LDA run on CrH2 (Fm-3m) (remark: not the ground state; doubtful) finished: magnetic moment = 0.00 μB per atom
PBE run on cubic LaFeO3, at 5 GPa (remark: doubtful) finished: magnetic moment = 0.54 μB per atom; vs measured: LaFeO3 (orthorhombic perovskite, Pnma) at ambient pressure: saturation moment per atom = 0.0088 μB (single crystal, in a saturating field, weak ferromagnetic moment of canted antiferromagnet, bulk)
r2SCAN run on LiMnF3 (P6322) finished: magnetic moment = 0.00 μB per atom
PBEsol run on Fe3Co4Ni2Sn3 (#164) finished: magnetic moment = 1.19 μB per atom
r2SCAN+rVV10 run on MoNbTi2O8 (C2/m) finished: magnetic moment = 0.25 μB per atom
r2SCAN run on CoCu (#156), +1.5% biaxial strain in the (0001) plane, other dimensions held finished: magnetic moment = 0.91 μB per atom
PBE run on LuDyFe4 (#216) finished: magnetic moment = 0.12 μB per atom
PBEsol run on Ru5Co2MnNi2 (#123) finished: magnetic moment = 0.62 μB per atom
PBEsol run on CaCr2PAs (#107) finished: magnetic moment = 0.50 μB per atom
LDA+SOC run on bcc Fe finished: magnetic moment = 2.17 μB per atom; vs measured: saturation moment per atom = 2.2 μB (bcc, 0 K)
RPBE run on Fe2Co3Ni (#8), +2.25% biaxial strain in the (100) plane finished: magnetic moment = 1.87 μB per atom
PW91 run on Fe5Ni (#65), +1.5% biaxial strain in the (001) plane finished: magnetic moment = 2.29 μB per atom